gallium monoarsenide (GaAs), Se_As–Mg_Ga, charge 0, atom: As with 3 Ga at 2.42 to 2.43 Å and 1 Mg at 2.53 Å, 2.5 Å from the defect by r²SCAN ΔSCF (remark: such values missed their lab check; one k-point can split like atoms by about 0.3 eV) -> ΔEB(As 3d) relative to the perfect crystal -0.43 eV, As 3d initial-state CLS vs. defect-free bulk -0.52 eV, core-hole screening component of the arsenic 3d XPS chemical shift vs. the defect-free crystal 0.09 eV